{"compound": "bare Cu(111) versus amorphous HfO2 with 6.7 OH per nm²", "system": "initial uptake of (cyclopentadienyl)tris(dimethylamido)hafnium after the inhibitor diethyl sulfide (100 Pa; a full layer wherever it stays), precursor at 10 Pa", "method": "transition-state theory on optB88-vdW//r²SCAN+rVV10 (no better than guessing on published processes)", "remark": "r2SCAN+rVV10 missed its lab check on sticking probabilities; first steps on ideal surfaces, not a film's selectivity; one patch of a glass that a learned potential made; this approach missed its lab check on selectivity; uptake on Cu(111) is rough", "log10 of the uptake selectivity for Cu(111) over HfO₂ (ratio of rates) at 150 °C": -0.1, "log10 of the uptake selectivity for Cu(111) over HfO₂ (ratio of rates) at 250 °C": -0.8, "log10 of the uptake selectivity for Cu(111) over HfO₂ (ratio of rates) at 350 °C": -1.6}